Computed values

DFT (r2SCAN) predicts that Zn replacing Ag (Zn_Ag) in tetragonal AgInGa2 (space group P4/mmm) (site fraction 1/8) has a unit-cell edge length a of 3.093 angstrom, a c-axis lattice parameter of 8.167 angstrom, a mean dopant–neighbour distance over the 12 closest atoms of 2.899 angstrom and a lattice volume change on a per-atom basis of -0.298 %.
SevenNet-l3i5 (machine-learned potential) predicts that the (100) surface of CePd2Si2 (space group I4/mmm) (6.2 Å film) has a surface energy σ of 1.2 J/m².
optPBE-vdW predicts that tetragonal PdNi2Sn (space group P4/mmm) (remark: doubtful: the average over energy may be far from the value at the Fermi level itself, and can even change the other way) has a DOS within ~0.4 eV of EF of 0.765 states/eV per atom.
hybrid DFT (HSE06) gives tetragonal MgPtGa3(100) surface (space group I4mm) (film 7.6 angstroms in thickness) (remark: doubtful: it includes the strain energy of another functional's geometry) a surface energy σ of 0.9 J/m².
DFT (r2SCAN) gives orthorhombic Ti2VSi6 (space group C222) a unit-cell edge length a of 4.636 angstrom, a b lattice parameter of 8.078 angstrom, a c-axis lattice parameter of 6.468 angstrom, a crystal density of 4.321 g/cc, a mean nearest-neighbour distance of 2.518 angstrom and a shortest interatomic contact of 2.507 angstrom.
hybrid DFT (HSE06) predicts that monoclinic Zn2SiF8 (space group C2/m) has a heat of formation of -2.8 eV per atom.
MS-PBEl predicts that tetragonal TaVMnOs (space group I4/mmm) (remark: doubtful: it includes the strain energy of another functional's geometry) has a mixing enthalpy with respect to P4/mmm Ta2MnOs and P4/mmm V2MnOs of 33.71 meV atom⁻¹.
DFT (r2SCAN) predicts that a film with its surfaces parallel to the (010) planes of CaMg2Cu2 (~9 Å thick, indexed on the ordered crystal's axes, outermost Mg replaced by In) has a work function of 3.8 eV.
DFT (PBEsol) predicts that Ru replacing vanadium (Ru_V) (site 2 of 3) in monoclinic BaV3O8 (space group P21/m) (site fraction 1/12) has a total magnetization of the cell of 2.998 μ_B and a maximum site-projected spin moment of 0.627 μ_B.
rVV10 gives a nanosheet of monoclinic Sb6SeTe8 (space group C2/m) (layer count 1) a hole conductivity effective mass (directional harmonic mean) of 0.432 m_0.
DFT (LDA) gives tetragonal Zr2Ni2Ag (space group P4/mbm) a DOS within ~0.4 eV of EF of 0.761 states/eV per atom.
hybrid DFT (HSE06) predicts that In replacing Pd (In_Pd) in tetragonal SrPdZnGe2 (space group I-4m2) (site fraction 1/5) has a DOS within ~0.4 eV of EF of 0.238 states/eV per atom.
DFT (r2SCAN) gives monoclinic Pt4CuAl3 (space group C2/m) a DOS within ~0.4 eV of EF of 0.223 states/eV per atom.
LAK gives orthorhombic Mg4La2PdPt (space group Amm2) a DOS within ~0.4 eV of EF of 0.512 states/eV per atom.
DFT (r2SCAN) gives a neutral K interstitial in K2SnTeO6 (space group R3) (40-atom cell) a greatest distance moved by any host atom of 0.264 angstrom.
DFT (PBEsol) gives a neutral vacancy on the Pt sublattice (V_Pt) in Cu3Au-type PtCu3 (Cu-rich limit, 32-atom supercell) a formation enthalpy of 1.5 eV.